crystal; symmetry; system; functional; result
orthorhombic Bi2SiO5; Cmc21; -; DD-RSH-CAM with spin-orbit coupling; computed excess of the least direct gap over the band gap by DD-RSH-CAM 0.00 eV
half-Heusler ZrPtSn; -; -; the RPA on a second structure type (on r2SCAN's orbitals); "relative energy of the ZrBeSi-type form by the RPA 248 meV per atom; absolute RPA energy difference from the ZrBeSi-type form 248 meV per atom"
RbIn5S8; C2/m; -; DFT-HSE06; "computed least direct gap 2.43 eV; density 4.48 g/cm³; energy above competing phases 3 meV/atom"
(210)-oriented Ti2NbPd surface; Fm-3m; -; DFT-r2SCAN; work function 3.8 eV
FeB4; Pnnm; -; DFT-r2SCAN; formation energy -0.1 eV/atom
CaLa12Ni6; Im-3; -; DFT-r2SCAN; "density 6.07 g/cm³; energy above competing phases 22 meV/atom; cohesive energy 4.24 eV/atom; states at Fermi level 1.33 per eV per atom"
MgCoO2; P4/mmm; -; r2SCAN+U; bulk modulus 180 GPa
K2SiN2; Ibam; -; AFQMC on cohesion (with the RPA's size correction); "cohesive energy by AFQMC 3.928 eV per atom; share of the cohesive energy that comes from correlation 47 %"
BaInPb; Pnma; -; DFT-r2SCAN; "density 7.25 g/cm³; energy above competing phases 39 meV/atom; cohesive energy 3.05 eV/atom; states at Fermi level 0.26 per eV per atom"
Y4ZrN5; I4/m; -; DFT-r2SCAN; bulk modulus 187 GPa
(0001)-oriented Ca2H3Cl surface; P-3m1; -; DFT-r2SCAN; surface energy 0.5 J/m2
FeB2; Pnma; temperature: 300; DFT-r2SCAN; "lattice thermal conductivity in its best direction at 300 K by the Boltzmann equation in r2SCAN 56.94 W/(m K); mean lattice thermal conductivity with one isotope of each element at 300 K by the Boltzmann equation in r2SCAN 55.82 W/(m K); share of the heat-carrying phonons' scattering that is by four-phonon collisions at 300 K by the Boltzmann equation in r2SCAN 2.0 %; free path beyond which half of the heat is carried at 300 K by the Boltzmann equation in r2SCAN 79.5 nm; lattice thermal conductivity along a at 300 K by the Boltzmann equation in r2SCAN 50.54 W/(m K); lattice thermal conductivity along b at 300 K by the Boltzmann equation in r2SCAN 56.94 W/(m K)"